First-principles data

| Crystal | System | Theory | Remark | Result |
|---|---|---|---|---|
| the gas-phase reaction GeBr4 → GeBr3 + Br | - | PBE0-D3(BJ) | - | DH_298 (bond dissociation enthalpy) 291.0 kJ/mol; reaction entropy at 298 K and 1 bar 154 J/(mol K) |
| gas-phase reaction Zr(OMe)4(NMe3) → Zr(OMe)4 + NMe3 | - | CCSD(T)//PBE0-D3(BJ) | not checked against measurements | DH_298 (bond dissociation enthalpy) 76.2 kJ/mol |
| gas-phase reaction Si(NMe2)3(NC4H8) → Si(NMe2)3 + NC4H8 | NC4H8: pyrrolidino | r²SCAN-D4//PBE0-D3(BJ) | not checked against measurements | DH_298 (bond dissociation enthalpy) 366.3 kJ/mol |
| gas-phase reaction IrCp(CO)2 → Ir(CO)2 + Cp | - | r²SCAN-D4//PBE0-D3(BJ) | not checked against measurements; spin-orbit coupling is treated only roughly | DH_298 (bond dissociation enthalpy) 387.4 kJ/mol |